## monoclinic TaNiSe3 in P21/m
r2SCAN+rVV10 results
EFG tensor eigenvalue V_zz for Ni: -3.59 ×10²¹ V/m²
(V_xx − V_yy)/V_zz at the Ni site: 0.13
unsigned quadrupole coupling constant (QCC) of Ni: 14.1 MHz
frequency of the uppermost Ni NQR line: 7.06 MHz
EFG tensor eigenvalue V_zz for Ta: 16.5 ×10²¹ V/m²
(V_xx − V_yy)/V_zz at the Ta site: 0.42

## monoclinic C14H15NO3S in P21
r2SCAN+rVV10 results
EFG tensor eigenvalue V_zz for N: -9.84 ×10²¹ V/m²
(V_xx − V_yy)/V_zz at the N site: 0.32
unsigned quadrupole coupling constant (QCC) of N: 4.86 MHz
frequency of the uppermost N NQR line: 4.03 MHz
EFG tensor eigenvalue V_zz for S: 3.46 ×10²¹ V/m²
(V_xx − V_yy)/V_zz at the S site: 0.32

## tetragonal LaFe4B4 in P42/n
DFT (r2SCAN) results
EFG tensor eigenvalue V_zz for La: 24.5 ×10²¹ V/m²
(V_xx − V_yy)/V_zz at the La site: 0.00
unsigned quadrupole coupling constant (QCC) of La: 122 MHz
frequency of the uppermost La NQR line: 26.2 MHz
EFG tensor eigenvalue V_zz for Fe: -6.33 ×10²¹ V/m²
(V_xx − V_yy)/V_zz at the Fe site: 0.41

## Ag4BrClF2 in Pmmn
DFT (r2SCAN) results
EFG tensor eigenvalue V_zz for Br: 11.7 ×10²¹ V/m²
(V_xx − V_yy)/V_zz at the Br site: 0.16
unsigned quadrupole coupling constant (QCC) of Br: 87.0 MHz
frequency of the uppermost Br NQR line: 43.7 MHz
EFG tensor eigenvalue V_zz for Cl: 8.28 ×10²¹ V/m²
(V_xx − V_yy)/V_zz at the Cl site: 0.69

## monoclinic Pd3SbP in P21/c
DFT (r2SCAN) results
EFG tensor eigenvalue V_zz for Sb: -6.27 ×10²¹ V/m²
(V_xx − V_yy)/V_zz at the Sb site: 0.43
unsigned quadrupole coupling constant (QCC) of Sb: 82.4 MHz
frequency of the uppermost Sb NQR line: 23.9 MHz
EFG tensor eigenvalue V_zz for P: 4.23 ×10²¹ V/m²
(V_xx − V_yy)/V_zz at the P site: 0.47

## YFeB4 in Pbam
DFT (r2SCAN) results
EFG tensor eigenvalue V_zz for Y: -2.08 ×10²¹ V/m²
(V_xx − V_yy)/V_zz at the Y site: 0.14
EFG tensor eigenvalue V_zz for Fe: -1.13 ×10²¹ V/m²
(V_xx − V_yy)/V_zz at the Fe site: 0.61

## orthorhombic Sr2RhSi in Amm2
DFT (r2SCAN) results
EFG tensor eigenvalue V_zz for Rh: -4.03 ×10²¹ V/m²
(V_xx − V_yy)/V_zz at the Rh site: 0.07
EFG tensor eigenvalue V_zz for Si: -2.06 ×10²¹ V/m²
(V_xx − V_yy)/V_zz at the Si site: 0.94

## PrAuGe in P63mc
DFT (r2SCAN) results
EFG tensor eigenvalue V_zz for Ge: -2.77 ×10²¹ V/m²
(V_xx − V_yy)/V_zz at the Ge site: 0.00
unsigned quadrupole coupling constant (QCC) of Ge: 13.1 MHz
frequency of the uppermost Ge NQR line: 2.19 MHz

## triclinic K4HfO4 in P-1
DFT (r2SCAN) results
EFG tensor eigenvalue V_zz for Hf: -10.8 ×10²¹ V/m²
(V_xx − V_yy)/V_zz at the Hf site: 0.57
unsigned quadrupole coupling constant (QCC) of Hf: 880 MHz
frequency of the uppermost Hf NQR line: 182 MHz

## CuZnTe2 in R3m
r2SCAN+rVV10 results
EFG tensor eigenvalue V_zz for Cu: -1.76 ×10²¹ V/m²
(V_xx − V_yy)/V_zz at the Cu site: 0.00
unsigned quadrupole coupling constant (QCC) of Cu: 9.39 MHz
frequency of the uppermost Cu NQR line: 4.69 MHz
EFG tensor eigenvalue V_zz for Zn: 0.18 ×10²¹ V/m²
(V_xx − V_yy)/V_zz at the Zn site: 0.00

## GeAsP in C2
r2SCAN+rVV10 results
EFG tensor eigenvalue V_zz for Ge: 3.05 ×10²¹ V/m²
(V_xx − V_yy)/V_zz at the Ge site: 0.00
unsigned quadrupole coupling constant (QCC) of Ge: 14.5 MHz
frequency of the uppermost Ge NQR line: 2.41 MHz
EFG tensor eigenvalue V_zz for As: -13.1 ×10²¹ V/m²
(V_xx − V_yy)/V_zz at the As site: 1

## orthorhombic KH2SI in Pmma
r2SCAN+rVV10 results
EFG tensor eigenvalue V_zz for K: 1.01 ×10²¹ V/m²
(V_xx − V_yy)/V_zz at the K site: 0.55
unsigned quadrupole coupling constant (QCC) of K: 1.48 MHz
frequency of the uppermost K NQR line: 0.776 MHz
EFG tensor eigenvalue V_zz for H: 1.96 ×10²¹ V/m²
(V_xx − V_yy)/V_zz at the H site: 0.15